DFT results

| Formula | System | Functional | Remark | ¹⁷O NMR quadrupolar coupling parameter C_Q [MHz] |
|---|---|---|---|---|
| low-density amorphous InGaZnO4 (4.75 g/cm³) | O atom (bonded to 1 In, 1 Ga and 2 Zn; 2.62 Å from the defect) at an O vacancy holding one H (charge -1; as H on metal; the missing O was bonded to 1 In, 1 Ga and 2 Zn; nearest metals Zn at 1.7 Å, Ga at 2.0 Å, Zn at 2.3 Å, In at 2.5 Å and Zn at 3.2 Å) | HSE06 on r²SCAN geometries | such values missed their lab check; a learned potential made the glass; it may ionize in a larger cell; metals trap two of the electrons, and in HSE06 such forms are almost never as stable as charge +1 | 2.92 |